1. (110) face of bare tungsten, ordered monolayer of the sulfonic acid C12H26O3S (R-SO3H → RSO3* + ½ H2, R = dodecyl), 3.54 molecules/nm², 1 per cell: r²SCAN+rVV10 on rev-vdW-DF2 geometries (remark: not checked against measurements) SAM formation energy per molecule vs the unfunctionalized surface and gas-phase precursor (negative if exothermic) -3.51 eV, bare-substrate work function 5.02 eV
2. β-Si3N4(0001) with 6.0 OH and 6.0 NH per nm², ordered monolayer of the aminosilane C8H21NSi (O-H* + R-SiMe2(NMe2) → O-SiMe2R* + HNMe2, R = butyl), 2 molecules per nm², 1 per cell: r²SCAN+rVV10 on rev-vdW-DF2 geometries (remark: not checked against measurements) SAM formation energy per molecule vs the unfunctionalized surface and gas-phase precursor (negative if exothermic) -1.13 eV
3. clean TiN(100) surface, ordered monolayer of the carboxylic acid C7H6O2 (R-COOH → RCOO* + ½ H2, R = phenyl), 3.74 molecules/nm², 1 per cell: optB88-vdW on rev-vdW-DF2 geometries (remark: not checked against measurements) SAM formation energy per molecule vs the unfunctionalized surface and gas-phase precursor (negative if exothermic) -2.84 eV
4. (0001) face of bare ruthenium, ordered monolayer of the thiol C4H10S (R-SH → RS* + ½ H2, R = butyl), 5.29 molecules/nm², 1 per cell: r²SCAN+rVV10 on rev-vdW-DF2 geometries (remark: not checked against measurements) SAM formation energy per molecule vs the unfunctionalized surface and gas-phase precursor (negative if exothermic) -2.57 eV, bare-substrate work function 5.16 eV
5. pristine (001) facet of monoclinic-phase HfO2, ordered monolayer of the carboxylic acid C3H6O2 (R-COOH → RCOO* + H*, R = ethyl, H* on a surface anion), 3.79 molecules/nm², 1 per cell: optB88-vdW on rev-vdW-DF2 geometries (remark: not checked against measurements; includes a rearrangement of the surface) SAM formation energy per molecule vs the unfunctionalized surface and gas-phase precursor (negative if exothermic) -2.64 eV
6. (111) face of bare copper, ordered monolayer of the carboxylic acid C13H23F3O2 (R-COOH → RCOO* + ½ H2, R = 12,12,12-trifluorododecyl), 4.55 molecules/nm², 1 per cell: r²SCAN+rVV10 on rev-vdW-DF2 geometries (remark: not checked against measurements) SAM formation energy per molecule vs the unfunctionalized surface and gas-phase precursor (negative if exothermic) -1.85 eV, bare-substrate work function 4.96 eV
7. pristine (-111) facet of monoclinic-phase ZrO2, ordered monolayer of the phosphonic acid C18H39O3P (R-PO(OH)2 → RPO3H* + H*, R = octadecyl, H* on a surface anion), 4.51 molecules/nm², 2 per cell: rev-vdW-DF2 (remark: not checked against measurements; a proton has passed between the heads, so the equation gives their average form) SAM formation energy per molecule vs the unfunctionalized surface and gas-phase precursor (negative if exothermic) -3.92 eV, ΔE_rxn per unit area (vs uncoated surface + gas, negative if exothermic) -17.7 eV/nm²
8. (111) face of bare silver, ordered monolayer of the phosphonic acid C10H6F17O3P (R-PO(OH)2 → RPO3H* + ½ H2, R = 1H,1H,2H,2H-perfluorodecyl), 3.47 molecules/nm², 1 per cell: optB88-vdW on rev-vdW-DF2 geometries (remark: not checked against measurements) SAM formation energy per molecule vs the unfunctionalized surface and gas-phase precursor (negative if exothermic) -2.36 eV